Calculated properties

the reaction Me-amd* + HI* → HMe-amd* + I* on Rh(111), HMe-amd: N,N'-dimethylacetamidine, Me-amd: N,N'-dimethylacetamidinate by harmonic transition-state theory on optB88-vdW//rev-vdW-DF2 (remark: the same calculation in rev-vdW-DF2 missed its lab check on barriers) -> log10 of the forward rate constant in s⁻¹ (200 °C, per site at unit coverages) 9.5, log10 of the forward rate constant in s⁻¹ (300 °C, per site at unit coverages) 9.9, log10 of the forward rate constant in s⁻¹ (400 °C, per site at unit coverages) 10.1, log10 of the backward rate constant in s⁻¹ (300 °C, per site at unit coverages) -2.3
reaction MoO2Br2* + Si* → MoO2Br* + SiBr* on Si-terminated hexagonal MoSi2(10-11) by harmonic transition-state theory on rev-vdW-DF2 (remark: this method missed its lab check on barriers) -> log10 of the forward rate constant in s⁻¹ (200 °C, per site at unit coverages) 3.7, log10 of the forward rate constant in s⁻¹ (300 °C, per site at unit coverages) 5.3, log10 of the forward rate constant in s⁻¹ (400 °C, per site at unit coverages) 6.3, log10 of the backward rate constant in s⁻¹ (300 °C, per site at unit coverages) 2.6